DFT results

| Compound | Space group | Theory | Remark | Energy of mixing from PbHfO3 and SnHfO3 in the R3c structure [meV/atom] |
|---|---|---|---|---|
| SnPbHf2O6 | R3m | DFT (LDA) | doubtful: it includes the strain energy of another functional's geometry | 4.159 |